{"compound": "MgS2C2O6F6", "space_group": "R-3", "system": "2D sheet, 2L", "method": "LAK", "valence band maximum below the vacuum level [eV]": 8.55}
{"compound": "BaZnCl4", "space_group": "Pbcn", "system": "neutral Ba vacancy, 24-atom cell, from the pure elements", "method": "PBEsol", "E_f [eV]": 10.14}
{"compound": "ZrRuPdGa", "space_group": "I-4m2", "system": "(100) surface, 6.3 Å film", "method": "HSE06", "electronic density of states near the Fermi level (within about 0.2 eV) [states/eV per atom]": 0.599}
{"compound": "CdHg2ZnTe4", "space_group": "P-4m2", "system": "neutral native Te interstitial (Te_{i}), 32 atoms per supercell, pure elements as reference", "method": "HSE06", "E_f [eV]": 1.72}
{"compound": "Ca3Cu", "space_group": "P4/mmm", "system": "Sr substituting for Ca (12-fold site), 1 in 24", "method": "PBEsol", "electronic density of states near the Fermi level (within about 0.4 eV) [states/eV per atom]": 0.927}
{"compound": "Au", "system": "substitutional In atom (InAu), substituted fraction x = 1/27", "method": "r²SCAN", "remark": "doubtful", "energy of substitution [eV]": -0.83}
{"compound": "CoCu", "space_group": "R-3m", "system": "(10-11) facet, film thickness 4.3 Å", "method": "EAM (force field)", "surface energy σ [J m-2]": 1.88}
{"compound": "CdHg2SSe2", "space_group": "Cmc2_1", "method": "HSE06", "cell volume per atom [Å^3/atom]": 28.1}
{"compound": "Nb2Se", "system": "W substituting for Nb (13-fold site) in a sheet, 1 in 16", "method": "vdW-DF-cx", "remark": "doubtful", "E_vac − EF [eV]": 3.97}
{"compound": "PtCu4", "space_group": "I4/mmm", "system": "(110) surface, 7.7 Å film", "method": "PBEsol", "E_vac − EF [eV]": 5.01}
{"compound": "Pd5ZnP", "space_group": "P4/mmm", "system": "neutral native Pd interstitial (Pd_{i}), 28 atoms per supercell, pure elements as reference", "method": "rev-vdW-DF2", "remark": "doubtful: it includes the strain energy of another functional's geometry", "E_f [eV]": 2.05}
{"compound": "ThPt2B2C", "space_group": "I4/mmm", "system": "(100) facet, film thickness 3.8 Å", "method": "HSE06", "E_vac − EF [eV]": 4.36}